RPBE + a Boltzmann size-effect model run on L12 Al₃Lu, single-crystalline, specularity parameter p = 0, average over crystal orientations (remark: not checked against measurements; its bulk resistivity comes from a calculation that missed its lab check) finished: 295 K resistivity of a 5 nm-thick film = 20.7 μΩ·cm, 295 K resistivity of a 10 nm-thick film = 15.2 μΩ·cm, 295 K resistivity of a 20 nm-thick film = 12.1 μΩ·cm, 295 K resistivity of a 50 nm-thick film = 10.2 μΩ·cm
r²SCAN + a Boltzmann size-effect model run on orthorhombic ScRuSi, (101)-oriented single crystal, current in the (101) plane at 90° to [010], completely diffuse boundary scattering at the surfaces (remark: not checked against measurements; its bulk resistivity comes from a calculation that missed its lab check) finished: 295 K resistivity of a 5 nm-thick film = 118 μΩ·cm, 295 K resistivity of a 10 nm-thick film = 108 μΩ·cm, 295 K resistivity of a 20 nm-thick film = 104 μΩ·cm
r²SCAN + a Boltzmann size-effect model run on rock-salt TiC [Fm-3m], (111) top surface, current along [10-1], single crystal with fully diffuse surfaces (remark: not checked against measurements; its bulk resistivity comes from a calculation that missed its lab check) finished: 295 K resistivity of a 5 nm-thick film = 36.5 μΩ·cm, 295 K resistivity of a 10 nm-thick film = 24.7 μΩ·cm, 295 K resistivity of a 20 nm-thick film = 18.1 μΩ·cm
r²SCAN + a Boltzmann size-effect model run on Hf₂PbC MAX phase, J ∥ [1̄21̄0] on (101̄1), single crystal, Fuchs-Sondheimer-type diffuse surfaces with p = 0 (remark: not checked against measurements; its bulk resistivity comes from a calculation that missed its lab check) finished: 295 K resistivity of a 5 nm-thick film = 22.5 μΩ·cm, 295 K resistivity of a 10 nm-thick film = 17.5 μΩ·cm, 295 K resistivity of a 20 nm-thick film = 14.9 μΩ·cm
r²SCAN + a Boltzmann size-effect model run on δ-AuSn [P6₃/mmc], (101̄1)-oriented single crystal, current in the (101̄1) plane at 90° to [1̄21̄0], completely diffuse boundary scattering at the surfaces (remark: not checked against measurements; its bulk resistivity comes from a calculation that missed its lab check) finished: 295 K resistivity of a 5 nm-thick film = 23.2 μΩ·cm, 295 K resistivity of a 10 nm-thick film = 17.8 μΩ·cm, 295 K resistivity of a 20 nm-thick film = 15.1 μΩ·cm
r²SCAN + a Boltzmann size-effect model run on fully lithiated graphite (LiC₆), (101̄1)-oriented single crystal, current in the (101̄1) plane at 90° to [1̄21̄0], completely diffuse boundary scattering at the surfaces (remark: not checked against measurements; its bulk resistivity comes from a calculation that missed its lab check) finished: 295 K resistivity of a 5 nm-thick film = 32.5 μΩ·cm, 295 K resistivity of a 10 nm-thick film = 21.4 μΩ·cm, 295 K resistivity of a 20 nm-thick film = 15.1 μΩ·cm
r²SCAN + a Boltzmann size-effect model run on CaZn₂Al₂ [I4/mmm], J ∥ [11̄0] on (110), single crystal, Fuchs-Sondheimer-type diffuse surfaces with p = 0 (remark: not checked against measurements; its bulk resistivity comes from a calculation that missed its lab check) finished: 295 K resistivity of a 5 nm-thick film = 19.2 μΩ·cm, 295 K resistivity of a 10 nm-thick film = 13.6 μΩ·cm, 295 K resistivity of a 20 nm-thick film = 10.6 μΩ·cm
r²SCAN + a Boltzmann size-effect model run on CrB-type VB [Cmcm], (001) top surface, current in that plane and perpendicular to [100], single crystal with fully diffuse surfaces (remark: not checked against measurements; its bulk resistivity comes from a calculation that missed its lab check) finished: 295 K resistivity of a 5 nm-thick film = 20.0 μΩ·cm, 295 K resistivity of a 10 nm-thick film = 14.6 μΩ·cm, 295 K resistivity of a 20 nm-thick film = 11.6 μΩ·cm
r²SCAN + a Boltzmann size-effect model run on Nb₃Be₂ [P4/mbm], (110)-oriented single crystal, current in the (110) plane at 90° to [001], completely diffuse boundary scattering at the surfaces (remark: not checked against measurements; its bulk resistivity comes from a calculation that missed its lab check) finished: 295 K resistivity of a 5 nm-thick film = 54.8 μΩ·cm, 295 K resistivity of a 10 nm-thick film = 51.3 μΩ·cm, 295 K resistivity of a 20 nm-thick film = 49.6 μΩ·cm
r²SCAN + a Boltzmann size-effect model run on Ca₂MgPt₂ [Immm], (011)-oriented single crystal, current in the (011) plane at 90° to [100], completely diffuse boundary scattering at the surfaces (remark: not checked against measurements; its bulk resistivity comes from a calculation that missed its lab check) finished: 295 K resistivity of a 5 nm-thick film = 31.9 μΩ·cm, 295 K resistivity of a 10 nm-thick film = 22.1 μΩ·cm, 295 K resistivity of a 20 nm-thick film = 16.7 μΩ·cm
RPBE + a Boltzmann size-effect model run on LiPd [P-6m2], averaged over orientations, single crystal with fully diffuse surfaces (remark: not checked against measurements; its bulk resistivity comes from a calculation that missed its lab check) finished: 295 K resistivity of a 5 nm-thick film = 20.7 μΩ·cm, 295 K resistivity of a 10 nm-thick film = 13.3 μΩ·cm, 295 K resistivity of a 20 nm-thick film = 9.18 μΩ·cm, 295 K resistivity of a 50 nm-thick film = 6.43 μΩ·cm
r²SCAN + a Boltzmann size-effect model run on epsilon-Au₃In, upper face (110), I along [001], single grain, diffuse surfaces (p = 0), lattice parameters with a less than b (remark: not checked against measurements; its bulk resistivity comes from a calculation that missed its lab check) finished: 295 K resistivity of a 5 nm-thick film = 22.5 μΩ·cm, 295 K resistivity of a 10 nm-thick film = 17.9 μΩ·cm, 295 K resistivity of a 20 nm-thick film = 15.3 μΩ·cm